DFT results

r²SCAN+rVV10 predicts that RbF2 [C2/m] has a net magnetization of 0.00 μB/atom. DFT-r2SCAN gives LiYPb [Pnma] an average volume per atom of 23.9 Å3/atom. r²SCAN+rVV10, averaged at 300 K gives CsCaI3 [Cmcm] an average effective mass of holes of 1.49 m_0. r²SCAN+D4 gives AcOBr (actinium oxybromide) [P4/nmm] a net magnetization of 0.00 μB/atom. DFT-PBE predicts that Bi2PtBa2 [Imm2] has a net magnetization of 0.00 μB/atom. DFT-r2SCAN gives PbHgCa [P63mc] a width of the energy window where the principal components of Re ε differ in sign of 0.00 eV, a metric chroma (C*) of 4, a L* value of 85, a redness (a*) of -4, a CIELAB b* of 0.00 and a minimum plasma energy over polarizations of 1.99 eV. DFT-r2SCAN gives Ac2CdO4 [Cmce] a formation energy per atom of -2.81 eV/atom. PBEsol, fully quasi-harmonic gives NaDyPb2 [P4/mmm] a full-QHA αV/3 at 300 K (PBEsol) of 27.8 ×10⁻⁶ K⁻¹.